We ran r²SCAN+rVV10 on a shorted MIM capacitor with a wurtzite Al0.75Sc0.25N(0001) dielectric and Ni(111) electrodes (8 cation planes thick, ordered alloy with zigzag chains of the rarer cation, fcc Ni strained to fit the film, abrupt single-domain model, at the interface that the polarization points away from) (remark: not checked against measurements) and found that its areal density of Sc(film)–Ni(electrode) contacts is 11.1 per nm², its closest Sc(film)···Ni(electrode) contact is 2.61 Å and its mean contact distance between the film's scandium and the electrode's nickel atoms is 2.98 Å.